First-principles data

| formula | symmetry | theory | shear modulus [GPa] | Young's modulus [GPa] |
|---|---|---|---|---|
| MgNaSr | Imma, #74 | r2SCAN meta-GGA | 10 | 24 |
| ReV2W | P42/mmc, #131 | r2SCAN meta-GGA | 105 | 279 |